Calculations on a Si atom (bonded to 1 H at 1.53 Å, 1 O at 1.75 Å and 3 Si at 2.34 to 2.53 Å; bonded to the added H; 2.3 Å into the Si from the interface) at a regular Si-Si bond with added H (charge -1; 1.6 Å into the Si from the interface) in a stack of SiO₂ film on the Si(001) substrate in model 2 with HSE06 ΔSCF (remark: atoms' shifts narrowly missed their lab check; one small model of the interface; the frozen core made Si's shifts 12% too large in test molecules) yield a core-level Si 2p binding-energy shift (relative to the mean line inside the Si without the defect) of 0.04 eV.